Relaxed structures from a DFT study of interstitial C near the interface of Al2O3 on 4H-SiC(0001)

They can include metastable forms and reference structures, such as a clean host or a free molecule. Learned potentials proposed many of the starting structures, and made any amorphous part.

A periodic cell (Al50C76H4O81Si75, charge +4), relaxed in r2SCAN:
286
Lattice="11.0974 0 0 -0.4268 11.0892 0 0.2194 0.2714 24.2736" pbc="T T T"
C 8.155 0.795 0.106
C 10.3 3.071 0.195
C 7.29 3.743 0.201
C 4.262 4.436 0.161
C 6.466 6.654 0.211
C 0.396 8.224 0.196
C 8.642 8.918 0.24
C 5.57 9.631 0.151
C 0.026 0.095 0.267
C 5.153 1.518 0.307
C 3.413 7.522 0.294
C 2.569 10.481 0.256
C 2.191 2.326 0.358
C 1.263 5.231 0.363
C 9.428 5.975 0.407
Si 4.734 6.183 0.687
Si 1.653 7.039 0.723
Si 6.47 0.269 0.776
Si 8.579 2.512 0.765
Si 5.594 3.264 0.823
Si 6.864 8.406 0.763
Si 0.846 9.924 0.835
Si 8.97 10.686 0.831
Si 0.429 1.839 0.855
Si 2.619 4.043 0.944
Si 7.702 5.438 0.882
Si 9.861 7.701 0.939
Si 3.918 9.234 0.859
Si 3.474 1.073 0.966
Si 10.659 4.718 1.004
C 6.454 0.302 2.714
C 8.573 2.514 2.716
C 5.58 3.271 2.749
C 4.734 6.244 2.704
C 6.874 8.444 2.702
C 3.9 9.232 2.739
C 0.874 9.961 2.728
C 9 10.67 2.742
C 3.452 1.07 2.823
C 0.468 1.814 2.765
C 10.671 4.708 2.842
C 7.701 5.469 2.784
C 9.822 7.723 2.795
C 2.59 4.029 2.854
C 1.702 6.996 2.964
Si 3.046 5.753 3.053
Si 5.174 7.975 3.348
Si 2.204 8.854 3.32
Si 1.731 0.583 3.404
Si 9.844 1.301 3.384
Si 6.876 2.023 3.359
Si 3.909 2.784 3.434
Si 8.949 4.213 3.421
Si 6.005 4.979 3.387
Si -0.13 6.43 3.375
Si 8.111 7.207 3.393
Si 10.268 9.45 3.39
Si 7.297 10.167 3.366
Si 4.343 10.937 3.403
Si 0.867 3.505 3.45
Si 1.631 7.072 5.002
C -0.044 6.45 5.25
C 2.189 8.773 5.209
C 1.743 0.557 5.301
C 9.854 1.293 5.291
C 6.866 2.026 5.276
C 3.886 2.784 5.324
C 0.894 3.504 5.333
C 8.99 4.233 5.316
C 5.989 4.988 5.293
C 8.134 7.204 5.293
C 5.159 7.941 5.268
C 10.287 9.429 5.285
C 7.297 10.155 5.274
C 4.319 10.903 5.298
C 2.929 5.82 5.756
Si 6.457 0.299 5.923
Si 3.455 1.024 5.942
Si 0.455 1.757 5.948
Si 8.565 2.506 5.938
Si 5.609 3.253 5.947
Si 10.698 4.72 5.947
Si 7.73 5.48 5.941
Si 9.832 7.718 5.917
Si 6.882 8.445 5.929
Si 3.901 9.18 5.919
Si 0.881 9.928 5.919
Si 8.999 10.657 5.918
Si 2.567 3.871 6.036
Si 4.862 6.264 6.014
C 2.329 6.394 6.824
C 6.456 0.28 7.803
C 3.477 1.004 7.818
C 0.49 1.744 7.828
C 8.574 2.497 7.822
C 5.619 3.247 7.824
C 10.729 4.709 7.829
C 7.759 5.461 7.817
C 9.889 7.669 7.79
C 6.89 8.413 7.814
C 3.904 9.148 7.814
C 0.935 9.863 7.799
C 9.018 10.637 7.8
C 2.627 3.918 7.889
C 4.817 6.199 7.875
C 1.815 6.88 7.906
Si 8.151 0.767 8.461
Si 5.19 1.513 8.456
Si 2.202 2.191 8.509
Si 10.276 2.952 8.465
Si 7.323 3.752 8.492
Si 4.36 4.45 8.51
Si 9.451 5.957 8.473
Si 6.527 6.688 8.514
Si 0.428 8.205 8.487
Si 8.59 8.922 8.459
Si 5.632 9.658 8.481
Si 2.63 10.383 8.478
Si 10.723 11.105 8.455
Si 1.295 5.011 8.576
Si 3.666 7.477 8.57
C 8.134 0.757 10.344
C 5.187 1.524 10.315
C 10.282 2.958 10.335
C 9.47 5.976 10.329
C 0.502 8.128 10.335
C 8.593 8.914 10.323
C 10.745 11.084 10.326
C 2.209 2.237 10.394
C 7.326 3.773 10.396
C 4.341 4.461 10.383
C 1.342 5.166 10.407
C 6.49 6.68 10.378
C 3.485 7.416 10.399
C 5.604 9.63 10.371
C 2.627 10.388 10.363
Si 0.481 1.727 10.941
Si 8.558 2.477 10.933
Si 9.01 10.634 10.939
Si 6.423 0.272 11.005
Si 3.507 1.026 10.994
Si 5.631 3.228 10.988
Si 2.647 3.954 11.012
Si 10.678 4.696 10.983
Si 4.801 6.18 11.012
Si 1.763 6.896 11.004
Si 9.865 7.695 10.99
Si 6.895 8.406 11.028
Si 3.904 9.162 11.006
Si 0.927 9.855 10.973
Si 7.802 5.513 11.076
H 0.499 1.682 12.41
H 4.758 6.18 12.496
O 6.199 0.312 12.621
O 8.436 2.429 12.577
O 5.588 3.152 12.641
O 10.59 4.659 12.554
O 1.842 6.855 12.641
O 9.771 7.881 12.625
O 6.931 8.282 12.617
O 3.792 9.237 12.638
O 0.91 9.633 12.596
O 9.09 10.725 12.561
O 3.635 1.097 12.651
O 2.758 3.981 12.669
O 8.023 5.691 12.69
Al 4.286 10.812 13.527
Al 8.133 7.431 13.595
Al 3.922 2.813 13.662
Al 9.362 4.109 13.706
Al 2.006 8.468 13.726
Al 10.209 9.424 13.729
Al 9.593 1.039 13.783
Al 6.907 2.357 13.791
Al 2.574 5.408 13.985
O 10.347 2.623 14.137
O 10.565 11.135 14.378
O 7.981 1.019 14.614
O 7.745 3.765 14.61
O 8.721 8.917 14.623
O 2.728 10.157 14.606
O 5.133 1.875 14.652
O 2.891 7.081 14.739
O 2.123 1.787 14.8
O 3.935 4.365 14.756
O 0.474 8.698 14.786
Al 1.169 11.147 14.882
O 1.263 4.584 14.971
Al 0.727 2.845 15.055
O 9.764 5.248 15.064
O 5.193 10.407 15.14
O 7.623 6.829 15.249
Al 7.924 5.143 15.75
Al 6.707 11.161 15.781
Al 0.134 5.521 15.995
Al 3.854 9.607 16.081
Al 8.161 8.387 16.229
Al 4.774 1.383 16.295
Al 4.464 4.41 16.437
Al 2.867 7.169 16.504
O 11 2.393 16.621
Al 0.401 8.612 16.612
O 0.636 10.732 16.598
O 1.009 6.886 16.674
O 6.258 4.397 16.754
O 4.549 8.002 16.824
O 2.329 8.893 16.849
O 6.436 1.374 16.902
O 7.39 10.01 16.909
O 3.506 11.117 17.037
O 9.725 8.463 17.14
O 4.087 2.789 17.153
O 8.887 5.056 17.327
O 3.279 5.544 17.275
Al 0.263 0.966 17.582
O 0.344 4.708 17.638
Al 6.883 2.954 17.677
Al 10.051 3.568 17.736
O 7.314 7.447 17.72
Al 1.943 10.461 17.853
O 8.556 2.607 18.07
Al 5.652 7.782 18.19
O 1.877 1.122 18.392
Al 1.878 5.195 18.39
Al 8.664 6.477 18.357
Al 3.3 2.15 18.593
O 0.586 9.094 18.604
O 9.694 11.208 18.554
Al 7.119 10.321 18.677
Al 9.898 9.096 18.936
O 5.552 9.479 18.894
O 10.658 2.597 19.21
O 2.397 3.59 19.206
O 6.189 3.456 19.341
Al 9.169 1.457 19.383
O 9.827 7.262 19.422
O 2.705 9.996 19.352
O 4.612 1.195 19.48
O 5.373 6.458 19.499
O 7.375 0.819 19.565
O 8.196 9.32 19.603
O 1.688 6.456 19.668
Al 4.314 10.481 19.65
O 8.146 5.516 19.774
Al 1.781 8.429 19.809
Al 6.487 5.111 19.915
Al 1.032 2.845 20.086
Al 5.963 2.033 20.417
O 3.363 8.118 20.623
Al 9.427 6.302 20.909
O 1.529 1.379 21.038
Al 4.423 6.872 21.002
O 10.209 9.692 20.981
O 9.63 1.17 21.19
O 0.682 4.186 21.175
Al 1.501 5.826 21.39
Al 8.505 9.194 21.378
O 4.504 10.33 21.428
Al 11.169 0.275 21.459
O 1.365 9.118 21.508
O 4.44 2.563 21.598
O 3.415 5.476 21.596
O 11.017 6.851 21.739
O 8.266 7.409 21.71
O 7.208 2.342 21.792
O 6.427 5.145 21.773
O 5.671 7.873 21.888
O 9.239 4.7 22.02
Al 3.025 9.332 22.007
O 7.272 10.367 21.959
Al 3.007 1.449 22.089
Al 8.267 0.951 22.347
Al -0.044 8.561 22.441
Al 5.758 9.614 22.447
Al 7.648 3.961 22.491
Al 6.866 6.785 22.536
Al 3.955 4.064 22.564
Al 10.83 4.186 22.689
O 2.761 10.974 23.027
O 0.371 0.369 23.126
O 9.344 9.159 23.117
O 2.613 2.819 23.171
O 1.212 5.255 23.22
O 3.404 8.031 23.158
H 5.346 1.787 23.486
H 9.69 6.282 23.592

A periodic cell (Al50C76H4O81Si75, charge +1, net moment 1 μB), relaxed in r2SCAN:
286
Lattice="11.0974 0 0 -0.4268 11.0892 0 0.2194 0.2714 24.2736" pbc="T T T"
C 8.17 0.769 0.114
C 10.321 3.053 0.208
C 7.31 3.718 0.19
C 4.275 4.408 0.153
C 6.478 6.629 0.205
C 0.429 8.185 0.193
C 5.578 9.598 0.169
C 0.049 0.061 0.285
C 5.166 1.479 0.288
C 3.422 7.485 0.261
C 8.669 8.886 0.254
C 2.579 10.447 0.274
C 2.206 2.304 0.359
C 1.287 5.208 0.357
C 9.463 5.956 0.4
Si 4.734 6.16 0.735
Si 6.478 0.233 0.786
Si 8.6 2.494 0.772
Si 5.601 3.232 0.8
Si 1.692 6.992 0.84
Si 6.885 8.372 0.772
Si 8.992 10.655 0.845
Si 0.451 1.811 0.866
Si 7.736 5.424 0.862
Si 3.916 9.179 0.885
Si 0.866 9.869 0.873
Si 3.485 1.041 0.966
Si 2.63 4.022 0.973
Si 10.7 4.715 1.033
Si 9.91 7.673 0.974
C 6.463 0.265 2.712
C 8.596 2.498 2.712
C 5.597 3.223 2.706
C 7.747 5.449 2.746
C 4.734 6.192 2.689
C 6.904 8.412 2.7
C 9.018 10.642 2.748
C 3.468 1.028 2.816
C 0.484 1.774 2.765
C 2.608 3.988 2.821
C 1.74 6.948 2.751
C 9.88 7.682 2.834
C 3.886 9.175 2.767
C 0.91 9.898 2.771
C 10.715 4.719 2.869
Si 6.891 1.994 3.34
Si 6.045 4.94 3.3
Si 5.187 7.927 3.33
Si 1.749 0.532 3.406
Si 9.861 1.278 3.379
Si 3.908 2.76 3.407
Si 0.898 3.482 3.438
Si 8.996 4.211 3.413
Si 3.02 5.726 3.355
Si 8.159 7.179 3.386
Si 2.183 8.666 3.401
Si 10.295 9.418 3.409
Si 7.313 10.137 3.363
Si 4.34 10.881 3.403
Si 0.058 6.455 3.452
C 6.077 4.911 5.175
C 1.753 0.535 5.302
C 9.859 1.284 5.284
C 6.883 1.992 5.256
C 3.896 2.752 5.3
C 0.893 3.482 5.316
C 9.007 4.231 5.31
C 3.009 5.7 5.25
C 0.068 6.457 5.34
C 8.162 7.191 5.288
C 5.182 7.903 5.271
C 2.189 8.666 5.306
C 10.296 9.422 5.303
C 7.307 10.138 5.269
C 4.324 10.872 5.301
Si 4.778 6.115 5.638
Si 6.459 0.277 5.906
Si 3.462 1.022 5.919
Si 0.465 1.759 5.927
Si 8.573 2.509 5.916
Si 5.618 3.222 5.881
Si 2.592 3.97 5.911
Si 10.718 4.727 5.938
Si 7.731 5.472 5.9
Si 1.779 6.951 5.948
Si 9.87 7.696 5.925
Si 6.893 8.424 5.912
Si 3.893 9.146 5.932
Si 0.906 9.901 5.933
Si 9.01 10.652 5.912
C 4.632 5.723 7.414
C 6.452 0.292 7.798
C 3.45 1.053 7.808
C 0.45 1.761 7.814
C 8.557 2.537 7.811
C 5.619 3.213 7.784
C 2.521 3.937 7.806
C 10.71 4.74 7.826
C 7.707 5.511 7.803
C 9.867 7.712 7.809
C 6.938 8.518 7.806
C 3.881 9.226 7.843
C 0.905 9.904 7.825
C 9.018 10.687 7.801
C 1.785 6.951 7.856
C 4.86 6.723 8.236
Si 8.141 0.805 8.442
Si 5.176 1.505 8.428
Si 10.27 3.005 8.439
Si 4.219 4.254 8.431
Si 9.442 5.99 8.449
Si 10.716 11.137 8.445
Si 2.136 2.24 8.452
Si 7.293 3.791 8.466
Si 1.316 5.223 8.482
Si 0.464 8.18 8.468
Si 8.62 8.984 8.45
Si 5.609 9.687 8.486
Si 2.592 10.449 8.471
Si 6.656 6.864 8.56
Si 3.34 7.634 8.655
C 8.115 0.8 10.337
C 5.163 1.565 10.298
C 10.26 2.999 10.319
C 4.302 4.497 10.295
C 9.446 6.014 10.323
C 8.571 8.964 10.331
C 10.722 11.13 10.331
C 2.179 2.294 10.358
C 7.304 3.816 10.38
C 1.317 5.227 10.383
C 6.495 6.738 10.41
C 0.464 8.177 10.362
C 5.582 9.678 10.397
C 2.597 10.447 10.377
C 3.396 7.51 10.504
Si 0.46 1.776 10.919
Si 8.544 2.52 10.905
Si 5.604 3.281 10.937
Si 4.748 6.238 10.931
Si 8.995 10.68 10.93
Si 6.405 0.33 10.998
Si 3.47 1.087 10.969
Si 2.6 4.017 10.963
Si 10.678 4.735 10.954
Si 1.7 6.937 11.047
Si 9.842 7.74 10.981
Si 3.873 9.228 11.043
Si 0.896 9.895 10.977
Si 7.794 5.545 11.075
Si 6.879 8.469 11.051
H 0.492 1.737 12.392
H 4.742 6.125 12.419
O 10.568 4.675 12.534
O 6.198 0.436 12.631
O 3.608 1.187 12.636
O 8.419 2.465 12.56
O 5.573 3.216 12.603
O 2.76 4.042 12.634
O 9.737 7.909 12.631
O 6.914 8.32 12.643
O 0.884 9.677 12.617
O 9.065 10.757 12.561
O 8.014 5.703 12.7
O 1.762 6.867 12.702
O 3.799 9.351 12.675
Al 4.258 10.927 13.535
Al 3.965 2.91 13.586
Al 8.119 7.446 13.594
Al 6.894 2.345 13.734
Al 9.331 4.131 13.67
Al 1.971 8.506 13.742
Al 10.172 9.448 13.723
Al 9.571 1.062 13.775
Al 2.532 5.452 13.957
O 10.315 2.645 14.135
O 10.506 11.145 14.408
O 7.965 1.035 14.614
O 5.09 1.897 14.617
O 7.713 3.769 14.594
O 8.698 8.93 14.639
O 2.691 10.191 14.633
O 3.918 4.405 14.74
O 2.881 7.119 14.748
O 0.445 8.743 14.803
O 2.046 1.761 14.86
Al 1.11 11.138 14.905
O 1.245 4.594 14.97
Al 0.69 2.851 15.06
O 9.743 5.252 15.053
O 5.16 10.472 15.158
O 7.608 6.836 15.252
Al 7.912 5.143 15.735
Al 6.695 11.191 15.796
Al 0.112 5.526 15.994
Al 3.823 9.632 16.081
Al 8.138 8.397 16.241
Al 4.744 1.392 16.266
Al 4.437 4.422 16.426
Al 2.841 7.186 16.509
O 10.949 2.407 16.626
Al 0.368 8.63 16.631
O 0.587 10.725 16.628
O 0.978 6.903 16.657
O 6.232 4.408 16.756
O 4.527 8.019 16.834
O 6.406 1.408 16.888
O 2.307 8.907 16.862
O 7.368 10.025 16.915
O 3.472 11.141 17.042
O 4.06 2.798 17.136
O 9.697 8.466 17.162
O 8.875 5.069 17.317
O 3.252 5.553 17.272
Al 0.226 0.983 17.594
O 0.331 4.718 17.642
Al 6.853 2.969 17.691
O 7.286 7.454 17.724
Al 10.029 3.581 17.75
Al 1.915 10.473 17.866
O 8.528 2.633 18.099
Al 5.623 7.783 18.213
O 1.849 1.135 18.389
Al 1.869 5.188 18.409
Al 8.64 6.483 18.362
Al 3.292 2.141 18.583
O 0.574 9.081 18.614
O 9.653 11.218 18.55
Al 7.116 10.311 18.696
O 5.537 9.486 18.892
Al 9.892 9.084 18.984
O 10.65 2.591 19.207
O 2.386 3.58 19.201
Al 9.145 1.46 19.402
O 6.158 3.461 19.351
O 9.823 7.241 19.421
O 2.677 10.025 19.366
O 4.606 1.193 19.468
O 5.354 6.456 19.51
O 7.365 0.813 19.557
O 8.179 9.295 19.618
O 1.687 6.451 19.678
Al 4.299 10.474 19.669
O 8.131 5.507 19.763
Al 1.778 8.424 19.823
Al 6.47 5.115 19.936
Al 1.024 2.829 20.095
Al 5.93 2.039 20.441
O 3.39 8.141 20.581
Al 9.434 6.28 20.917
O 10.204 9.695 20.948
O 1.519 1.36 21.037
Al 4.418 6.891 21.049
O 9.621 1.165 21.199
O 0.674 4.173 21.166
Al 1.499 5.809 21.415
Al 8.515 9.176 21.408
O 4.513 10.335 21.434
Al 11.157 0.259 21.48
O 1.367 9.076 21.513
O 4.427 2.55 21.592
O 3.417 5.469 21.59
O 11.02 6.836 21.733
O 8.283 7.387 21.71
O 7.207 2.331 21.784
O 6.442 5.136 21.774
O 5.727 7.875 21.843
O 9.252 4.678 22.004
Al 3.026 9.328 22.025
O 7.271 10.354 21.965
Al 2.992 1.428 22.109
Al 8.262 0.936 22.372
Al 7.66 3.947 22.498
Al -0.009 8.519 22.514
Al 5.754 9.593 22.473
Al 3.937 4.055 22.59
Al 6.88 6.776 22.55
Al 10.845 4.181 22.715
O 2.75 10.948 23.028
O 0.385 0.326 23.136
O 3.517 8.031 23.108
O 9.364 9.135 23.115
O 2.603 2.802 23.16
O 1.228 5.235 23.205
H 5.354 1.724 23.468
H 9.758 6.284 23.588

A periodic cell (Al50C76H4O81Si75, charge -1, net moment 1 μB), relaxed in r2SCAN:
286
Lattice="11.0974 0 0 -0.4268 11.0892 0 0.2194 0.2714 24.2736" pbc="T T T"
C 8.167 0.781 0.114
C 4.271 4.416 0.136
C 10.316 3.064 0.21
C 7.308 3.728 0.185
C 6.481 6.641 0.189
C 3.42 7.495 0.23
C 0.422 8.201 0.177
C 8.668 8.9 0.241
C 5.576 9.611 0.156
C 0.043 0.077 0.283
C 5.161 1.485 0.277
C 2.199 2.314 0.346
C 2.572 10.459 0.256
C 1.284 5.22 0.35
C 9.467 5.967 0.388
Si 4.731 6.171 0.721
Si 6.473 0.245 0.793
Si 8.595 2.506 0.784
Si 5.596 3.238 0.796
Si 1.687 7.008 0.824
Si 6.887 8.385 0.762
Si 0.447 1.824 0.877
Si 7.739 5.437 0.855
Si 3.907 9.193 0.864
Si 0.859 9.884 0.87
Si 8.988 10.667 0.851
Si 3.479 1.054 0.962
Si 2.627 4.027 0.964
Si 10.7 4.727 1.04
Si 9.906 7.686 0.972
C 6.458 0.278 2.712
C 8.589 2.51 2.716
C 5.591 3.23 2.687
C 7.75 5.463 2.725
C 4.725 6.209 2.651
C 1.724 6.97 2.714
C 6.907 8.428 2.673
C 3.87 9.2 2.731
C 9.012 10.655 2.748
C 3.462 1.046 2.809
C 0.48 1.79 2.77
C 2.604 3.992 2.795
C 9.871 7.695 2.827
C 0.902 9.915 2.762
C 10.713 4.729 2.87
Si 6.045 4.949 3.28
Si 2.995 5.738 3.316
Si 5.181 7.959 3.29
Si 1.747 0.547 3.413
Si 9.858 1.292 3.393
Si 6.88 2.011 3.359
Si 3.907 2.781 3.419
Si 8.989 4.226 3.425
Si 8.149 7.188 3.387
Si 2.177 8.678 3.389
Si 10.289 9.429 3.414
Si 7.306 10.146 3.372
Si 4.331 10.897 3.404
Si 0.905 3.498 3.457
Si 0.053 6.469 3.451
C 6.073 4.937 5.119
C 2.966 5.727 5.153
C 5.176 7.97 5.18
C 1.754 0.548 5.302
C 9.86 1.292 5.292
C 6.868 2.017 5.272
C 3.898 2.779 5.309
C 0.912 3.502 5.331
C 8.999 4.243 5.317
C 0.055 6.469 5.332
C 8.149 7.198 5.285
C 2.183 8.679 5.288
C 10.292 9.428 5.301
C 7.301 10.142 5.276
C 4.316 10.893 5.294
Si 4.743 6.189 5.536
Si 6.451 0.291 5.918
Si 3.466 1.048 5.93
Si 0.474 1.779 5.937
Si 8.566 2.517 5.929
Si 5.603 3.289 5.928
Si 2.634 4.032 5.947
Si 10.718 4.735 5.948
Si 7.696 5.48 5.915
Si 1.781 6.954 5.934
Si 9.857 7.698 5.93
Si 6.862 8.413 5.918
Si 3.892 9.156 5.919
Si 0.906 9.909 5.931
Si 9.002 10.654 5.919
C 4.659 5.722 7.163
C 6.445 0.273 7.809
C 3.46 1.05 7.816
C 0.471 1.764 7.82
C 8.57 2.519 7.821
C 5.632 3.227 7.836
C 2.578 3.987 7.847
C 10.712 4.739 7.834
C 7.694 5.493 7.825
C 1.787 6.948 7.84
C 9.859 7.699 7.811
C 6.872 8.428 7.82
C 3.883 9.184 7.828
C 0.907 9.898 7.819
C 9.004 10.655 7.806
Si 8.136 0.786 8.442
Si 5.186 1.523 8.443
Si 10.281 3 8.438
C 4.761 6.35 8.438
Si 8.574 8.933 8.448
Si 10.718 11.126 8.436
Si 2.175 2.276 8.459
Si 7.297 3.771 8.481
Si 4.319 4.471 8.452
Si 1.338 5.222 8.483
Si 9.423 5.976 8.453
Si 0.475 8.165 8.455
Si 5.594 9.646 8.485
Si 2.609 10.423 8.457
Si 6.509 6.752 8.621
Si 3.425 7.53 8.617
C 8.117 0.776 10.343
C 5.174 1.526 10.317
C 10.269 2.984 10.323
C 9.458 5.993 10.335
C 8.566 8.937 10.335
C 10.721 11.11 10.322
C 2.179 2.266 10.37
C 7.316 3.791 10.409
C 4.307 4.404 10.412
C 1.337 5.207 10.392
C 0.471 8.16 10.357
C 5.583 9.641 10.414
C 2.604 10.424 10.372
C 6.519 6.708 10.498
C 3.406 7.488 10.502
Si 0.464 1.752 10.908
Si 8.553 2.497 10.904
Si 4.743 6.18 10.937
Si 8.996 10.653 10.917
Si 6.404 0.291 11.001
Si 3.476 1.065 10.965
Si 5.608 3.243 10.965
Si 2.618 3.979 10.987
Si 10.702 4.722 10.952
Si 1.724 6.922 11.033
Si 9.851 7.722 10.97
Si 3.866 9.186 11.037
Si 0.902 9.88 10.957
Si 7.809 5.523 11.103
Si 6.883 8.429 11.083
H 0.475 1.702 12.386
H 4.684 6.144 12.447
O 10.608 4.658 12.538
O 6.201 0.389 12.643
O 3.613 1.172 12.644
O 8.445 2.424 12.571
O 5.623 3.173 12.646
O 9.755 7.902 12.63
O 0.883 9.688 12.61
O 9.081 10.739 12.556
O 2.723 4.001 12.68
O 8.081 5.655 12.744
O 1.771 6.863 12.703
O 6.943 8.334 12.686
O 3.755 9.324 12.686
Al 4.253 10.913 13.529
Al 3.994 2.907 13.574
Al 8.152 7.44 13.598
Al 9.573 1.077 13.745
Al 6.919 2.335 13.74
Al 9.338 4.159 13.653
Al 2.015 8.511 13.7
Al 10.185 9.458 13.693
Al 2.547 5.449 13.932
O 10.313 2.659 14.149
O 10.493 11.152 14.414
O 7.975 1.027 14.622
O 5.08 1.878 14.635
O 7.732 3.755 14.618
O 8.74 8.915 14.65
O 2.707 10.197 14.65
O 3.937 4.404 14.743
O 2.896 7.117 14.749
O 0.48 8.777 14.794
O 2.03 1.727 14.9
Al 1.1 11.104 14.889
O 1.266 4.588 14.986
Al 0.697 2.846 15.053
O 9.756 5.264 15.06
O 5.166 10.454 15.169
O 7.619 6.838 15.265
Al 7.929 5.143 15.729
Al 6.691 11.188 15.791
Al 0.13 5.524 15.985
Al 3.824 9.63 16.082
Al 8.15 8.398 16.236
Al 4.732 1.385 16.272
Al 4.436 4.42 16.423
Al 2.844 7.183 16.501
O 10.95 2.418 16.636
O 0.979 6.911 16.649
Al 0.374 8.639 16.612
O 0.583 10.702 16.629
O 6.225 4.41 16.765
O 4.531 8.014 16.841
O 6.399 1.401 16.895
O 2.316 8.903 16.881
O 7.377 10.027 16.913
O 4.057 2.797 17.144
O 3.479 11.131 17.064
O 9.704 8.468 17.167
O 8.87 5.07 17.32
O 3.251 5.553 17.278
Al 0.224 0.971 17.56
O 0.327 4.73 17.647
Al 6.846 2.968 17.683
Al 10.025 3.588 17.747
O 7.288 7.462 17.733
Al 1.913 10.471 17.869
O 8.521 2.635 18.086
Al 5.623 7.786 18.217
O 1.837 1.139 18.374
Al 1.866 5.193 18.409
Al 8.639 6.485 18.359
O 9.653 11.241 18.542
Al 3.278 2.141 18.582
O 0.577 9.081 18.619
Al 7.12 10.319 18.689
O 5.539 9.495 18.888
Al 9.898 9.078 18.981
O 10.621 2.63 19.228
O 2.375 3.582 19.201
Al 9.141 1.475 19.395
O 6.158 3.465 19.35
O 9.823 7.24 19.419
O 2.662 10.053 19.386
O 4.6 1.202 19.467
O 5.353 6.461 19.514
O 7.363 0.82 19.552
O 8.187 9.306 19.613
O 1.684 6.456 19.68
Al 4.297 10.483 19.66
O 8.129 5.513 19.761
Al 1.782 8.425 19.817
Al 6.468 5.12 19.934
Al 1.007 2.844 20.094
Al 5.924 2.048 20.441
O 3.407 8.156 20.547
Al 9.431 6.283 20.916
O 10.211 9.709 20.937
O 1.507 1.371 21.022
Al 4.415 6.906 21.06
O 9.611 1.172 21.194
O 0.667 4.185 21.168
Al 1.492 5.817 21.418
Al 8.52 9.191 21.405
O 4.52 10.345 21.424
Al 11.147 0.275 21.478
O 1.371 9.054 21.505
O 4.418 2.56 21.582
O 3.411 5.478 21.582
O 11.013 6.842 21.729
O 8.286 7.4 21.7
O 7.202 2.339 21.779
O 6.444 5.147 21.768
O 5.736 7.89 21.829
O 9.248 4.684 21.998
Al 3.027 9.344 22.005
O 7.273 10.367 21.955
Al 2.979 1.44 22.1
Al 8.258 0.947 22.379
Al 7.656 3.955 22.502
Al 6.884 6.788 22.544
Al -0.008 8.523 22.515
Al 5.757 9.605 22.469
Al 3.927 4.063 22.589
Al 10.839 4.192 22.722
O 2.734 10.958 23.001
O 0.377 0.361 23.131
O 2.586 2.812 23.143
O 3.519 8.031 23.069
O 9.368 9.155 23.101
O 1.224 5.245 23.197
H 5.351 1.718 23.458
H 9.773 6.296 23.578
